Calculated properties

elementary step Al(C2H5)3Cl* + * → Al(C2H5)3* + Cl* on θ-CuAl2(001) with Al termination / harmonic transition-state theory on rev-vdW-DF2 (remark: this method missed its lab check on barriers; the saddle is mainly another motion than the bond's breaking) / log10 of the forward rate constant in s⁻¹ (200 °C): 8.0 / log10 of the forward rate constant in s⁻¹ (300 °C): 8.8 / log10 of the forward rate constant in s⁻¹ (400 °C): 9.3 / log10 of the backward rate constant in s⁻¹ (300 °C, per site at unit coverages): 8.1
gas-phase reaction SiBrI3 → SiBrI + I2 / RPBE//PBE0-D3(BJ) (remark: not checked against measurements) / reaction enthalpy at 298 K: 222.4 kJ/mol
polar orthorhombic (Pca21) Hf0.5Zr0.5O2 with La on 6.25% of the cation sites and Ta on 6.25% of the cation sites, (001) film at -2% biaxial strain, one quasi-random Hf14Zr14La2Ta2O64 cell, single domain, axis 1 the long one and 3 along the polarization as counted from fluorite / r²SCAN+rVV10 (remark: not checked against measurements) / elastic constant C44: 90 GPa / elastic constant C55: 95 GPa / elastic constant C66: 141 GPa
gas-phase dissociative electron attachment e⁻ + i-C3F7OCH3 → (CF3)2CFOCH2 + H⁻, parent molecule: heptafluoroisopropyl methyl ether / r²SCAN-D4//ωB97X-D3(BJ) (remark: not checked against measurements) / thermochemical threshold energy at 0 K: 3.35 eV
Lu-Nb co-doped m-HfO2 (P21/c), 12.5 cat% Lu and 12.5 cat% Nb, fully relaxed, single Hf24Lu4Nb4O64 SQS / DFT (PBEsol) (remark: not checked against measurements) / energy relative to the polar Pca21 phase: -47.8 meV per formula unit
gaseous W(CO)5(PH3)⁻, doublet, anion of: pentacarbonyl(phosphine)tungsten / ωB97X-D3(BJ) (remark: the ion is at best metastable) / zero-point energy: 1.777 eV
m-HfO2, F_O–F_O complex, lowest formation energy configuration for each q / hybrid DFT (HSE06) (remark: the supercell may bias an open shell's anisotropy; not checked against measurements) / lowest principal value of the elastic dipole (positive if it expands the crystal) (charge -1, Fermi level at the valence band top): -6.3 eV / middle principal value of the elastic dipole (positive if it expands the crystal) (charge -1, Fermi level at the valence band top): 1.6 eV / highest principal value of the elastic dipole (positive if it expands the crystal) (charge -1, Fermi level at the valence band top): 3.3 eV
reaction Mo(acac)3* + H* → Mo(acac)2* + Hacac* on Mo(110), Hacac: acetylacetone (enol), acac: acetylacetonate / optB88-vdW//rev-vdW-DF2 (remark: the same calculation in rev-vdW-DF2 missed its lab check; the saddle is only one stage's, and another may be higher; a much lower path may exist; DFT didn't follow the whole path) / activation barrier from the separately adsorbed reactants: 2.14 eV
one Sb atom on suspended single-layer 1H-NbS2 with two vertically aligned S vacancies, one per face / rev-vdW-DF2 (remark: not checked against measurements) / barrier to pass through the sheet from where it lands: 1.25 eV
InGaZnO4 in the amorphous state, Zn atom (neighbours O at 1.87, 1.89 and 1.90 Å; nearest metal In at 2.99 Å; 2.36 Å from the defect) at an O vacancy holding one H (charge 0; as H on metal; the missing O was bonded to 2 In and 1 Zn; nearest metals In at 1.9 Å, In at 2.2 Å, Zn at 2.4 Å, Ga at 3.4 Å and Ga at 3.6 Å) / DFT (r2SCAN) (remark: a learned potential made the glass; it may ionize in a larger cell; this form is never the stable one in HSE06) / net s spin on the atom (in its PAW sphere): 0.012 electrons / net p spin on the atom (in its PAW sphere): 0.018 electrons / net d spin on the atom (in its PAW sphere): 0.013 electrons
F interstitial in 1:1:2 (In:Ga:Zn) amorphous In-Ga-Zn oxide, site where it relaxes to a fluoride ion in the -1 charge state, F coordinated to two Zn (2.00, 2.39 Å) and one In (2.49 Å), Fermi level at the CBM, referenced to ½F2 / HSE06 (relaxed in HSE06) (remark: a learned potential made the glass; not checked against measurements; one site in one model) / formation energy (charge -1): -3.02 eV
Si on the Ni site at the Σ11 (113)[1-10] symmetric tilt grain boundary in fluorite NiSi2, interface area per antisite atom A = 0.72 nm² / DFT (r2SCAN) (remark: not checked against measurements) / Rice-Wang change in the work of separation per antisite atom (negative if embrittling) (antisite atom at its most stable site on either fracture surface): -1.22 eV / change in the work of separation per area (antisite atom at its most stable site on either fracture surface): -0.27 J/m² / free-surface segregation energy from a substitutional site in bulk NiSi2 (negative if bound) (antisite atom at its most stable site on either fracture surface): -1.83 eV
NH3 adsorbed on bare MgO(100), coverage 0.71 per nm², intact / RPBE-D3//r²SCAN+rVV10 / adsorption energy (negative if bound): -0.62 eV
tetragonal PbTiO3, Ru_Ti, using elemental reference phases for the atomic chemical potentials / r²SCAN with HSE06 band edges (remark: not checked against measurements) / formation energy with Fermi level in mid gap: 7.43 eV / most stable charge with Fermi level in mid gap: 0.00 e
gas-phase dissociative ionization e⁻ + MoCpCl(CO) → MoCpCl + CO⁺ + 2 e⁻ / PBE0-D3(BJ)//ωB97X-D3(BJ) (remark: not checked against measurements) / thermochemical threshold energy at 0 K: 15.54 eV
solid Ga(py)I3, 2 formula units per primitive cell of the P-1 molecular crystal / r²SCAN+rVV10//rev-vdW-DF2 (remark: the same calculation in rev-vdW-DF2 missed its lab check on differences between like compounds) / static sublimation energy (no vibrations): 118.9 kJ/mol / sublimation enthalpy at 298 K: 113.7 kJ/mol
the aqueous cleavage of the Si-Si bond of SiH(SiH3)2-SiH3 (a cluster model of silicon) by HF, 3 further explicit waters, etchant at 1 mol/L, direct path with no adduct / B3LYP-D4/C-PCM (remark: this method missed its lab check) / Gibbs energy rise at 25 °C (between the two points that set ωB97M-V's barrier): 138.3 kJ/mol
hydroxyl-terminated α-Al2O3(0001), 15.3 bridging OH per nm², reaction O-MoF5* + H2O → O-MoF4(OH)* + HF (co-reactant's ligand exchange; following O-H* + MoF6 → O-MoF5* + HF; the grafted Mo is bonded to one O of the surface), in-plane supercell area 1.37 nm² / transition-state theory on ωB97M-V//r²SCAN+rVV10 (remark: r2SCAN+rVV10 missed its lab check on barriers; the saddle may be that of another motion) / log10 of the rate of crossing the barrier in s⁻¹ (from the gas at 1 Torr, per free site, 100 °C): -2.7 / log10 of the rate of crossing the barrier in s⁻¹ (from the gas at 1 Torr, per free site, 200 °C): -2.2 / log10 of the rate of crossing the barrier in s⁻¹ (from the gas at 1 Torr, per free site, 300 °C): -1.9 / log10 of the rate of crossing the barrier in s⁻¹ (from the gas at 1 Torr, per free site, 400 °C): -1.7 / log10 of the rate constant of crossing the barrier in s⁻¹ (from the adsorbed state, 100 °C): -0.3 / log10 of the rate constant of crossing the barrier in s⁻¹ (from the adsorbed state, 200 °C): 1.8
clean (100) surface of TiN, tricarbonyl(trimethylenemethane)ruthenium adsorbed on a full inhibitor layer of 1-hexyne (bound by BuCCH → C6H9* + ½ H2; 5.6 per nm²), less one molecule per cell,, A = 1.78 nm², P = 10 Pa / transition-state theory on r²SCAN+rVV10 (remark: not checked against measurements; with estimated vibrations) / log10 of the equilibrium fractional coverage by the intact molecule, ignoring reactions (250 °C): -9.1
amorphous indium gallium zinc oxide with an atomic ratio of In:Ga:Zn = 2:1:3, Ga atom (bonded to 4 O at 1.84 to 1.90 Å), non-defective cell, melt-quench realization 2 / LAK on r²SCAN geometries (remark: such values missed their lab check; a learned potential made the glass) / quadrupole coupling C_Q of ⁷¹Ga: -8.1 MHz
pristine W(110), reaction Hf(NMe2)4 → Hf(NMe2)3* + NMe2* (Hf(NMe2)4 = tetrakis(dimethylamido)hafnium) at a full inhibitor layer of ethanethiol (bound by EtSH → C2H5S* + ½ H2; 6.1 per nm²), less one molecule per cell,, A = 1.48 nm², P = 10 Pa / transition-state theory on r²SCAN+rVV10 (remark: not checked against measurements; an unconfirmed saddle; with estimated vibrations) / log10 of the prefactor of the reaction from the adsorbed state in s⁻¹ (250 °C): 8.2 / log10 of the rate constant of the reaction from the adsorbed state in s⁻¹ (250 °C): -11.0
amorphous In-Ga-Zn oxide (In:Ga:Zn = 5:1:6), Zn atom (bonded to 4 O at 1.91 to 2.14 Å), defect-free, quenched sample 4 / HSE06 on r²SCAN geometries (remark: such values missed their lab check; a learned potential made the glass) / quadrupole coupling C_Q of ⁶⁷Zn: 28.4 MHz
gaseous IrCp(PMe3), name: (cyclopentadienyl)(trimethylphosphine)iridium / B2GP-PLYP-D3(BJ)//ωB97X-D3(BJ) (remark: not checked against measurements) / vertical ionization energy: 5.97 eV / adiabatic ionization energy: 5.72 eV / vertical electron affinity: 0.64 eV / adiabatic electron affinity: 0.95 eV / anion vertical detachment energy: 1.17 eV
gas-phase dissociative ionization e⁻ + Zr(MeCp)(OMe) → Zr(MeCp) + OCH3⁺ (rearranged) + 2 e⁻ / ωB97M-V//ωB97X-D3(BJ) (remark: not checked against measurements; a ground state's spin is unsure) / thermochemical threshold energy at 0 K: 12.36 eV